First-principles data

Formula & Space group & Case & Functional & Remark & Result \\
\hline
NiV$_{2}$Se$_{4}$ & C2/m & - & r²SCAN+rVV10 & - & spin polarisation of the current, negative for the minority spin 0.00 %; root-mean-square Fermi velocity 0.98 10⁵ m/s; lowest plasma frequency of any direction 0.29 eV; resistivity times mean free path 440.1 10⁻¹⁶ Ω m²; resistivity times mean free path, along the best axis 326.8 10⁻¹⁶ Ω m²; resistivity times mean free path, along the worst axis 600.1 10⁻¹⁶ Ω m² \\
ZnBeTe$_{2}$ & I$\bar{4}$2d & - & HSE06+D3 & - & formation energy -0.48 eV per atom \\
tetradymite-type Bi$_{2}$Te$_{2}$Se & R$\bar{3}$m & - & HSE06 with spin-orbit coupling where it matters, at 300 K & - & density-of-states mass of the electrons in HSE06 0.49 mₑ \\
Ti$_{3}$Al$_{2}$ & R$\bar{3}$m & (20$\bar{2}$5) face & r²SCAN & - & work function 3.61 eV \\
Sc$_{2}$GeO$_{5}$ & P2$_{1}$/c & - & r²SCAN & - & net magnetic moment 0.00 μB per atom \\
LiMnCl3 & C2/m & - & r²SCAN+U+rVV10 & - & largest atomic moment 4.49 μB; magnetisation 0.00 T; lead of parallel spins over the best other order -1 meV per magnetic atom \\
Ca$_{3}$In$_{4}$O$_{9}$ & Cmm2 & - & HSE06 & - & volume 16.3 Å³ per atom \\
V10Ge3Si3 & Fmm2 & wavelength: 800, thickness: 10 & r²SCAN & - & least plasma energy over polarisations 1.55 eV; ratio of the second-greatest to the greatest of the three principal plasma energies 0.99; reflectance at 800 nm 60 %; plasmonic quality −ε1/ε2 at 800 nm 0.00; lightness L* 79; redness a* 1 \\
MoRu$_{8}$ & I4/mmm & (211) face & r²SCAN & - & surface energy 2.84 J/m² \\
NbMn2Ni9 & P4/mmm & - & r²SCAN & the magnetic order is undecided & largest atomic moment 3.67 μB; magnetisation 0.95 T; size of the spin polarisation at Fermi level 18 %; lead of parallel spins over the best other order 0.0 meV per magnetic atom \\
AgCdAlTe3 & Cm & - & r²SCAN, on the structure from HSEsol, of the electrons alone, at long wavelengths & - & refractive index in r2SCAN 2.773; birefringence in r2SCAN 0.037 \\
Zr5Sn4 & P63/mcm & - & r²SCAN+rVV10 & - & net magnetic moment 0.00 μB per atom \\
CuSe$_{3}$Br & Pmna & - & r²SCAN+rVV10 & - & lattice thermal conductivity along a at 300 K by the Boltzmann equation in r2SCAN 1.10 W/(m K); lattice thermal conductivity along b at 300 K by the Boltzmann equation in r2SCAN 0.64 W/(m K); lattice thermal conductivity along c at 300 K by the Boltzmann equation in r2SCAN 1.38 W/(m K); free path beyond which half of the heat is carried at 300 K by the Boltzmann equation in r2SCAN 21.6 nm; mean lattice thermal conductivity with one isotope of each element at 300 K by the Boltzmann equation in r2SCAN 1.05 W/(m K); share of the heat-carrying phonons' scattering that is by four-phonon collisions at 300 K by the Boltzmann equation in r2SCAN 10.0 % \\
Al2GeS & I-42d & - & AFQMC on cohesion (with the RPA's size correction) & - & cohesive energy by AFQMC 4.08 eV per atom; share of the cohesive energy that comes from correlation 38 % \\
half-Heusler MgAuSn & F$\bar{4}$3m & - & r²SCAN & - & density 8.47 g/cm³; energy above competing phases -61 meV/atom; cohesive energy 3.25 eV/atom; states at Fermi level 0.33 per eV per atom \\
Ag$_{3}$InGa$_{2}$Se$_{6}$ & I$\bar{4}$ & - & HSE06 & - & highest vibration at Γ, without the longitudinal shift, in HSE06 255 cm⁻¹ \\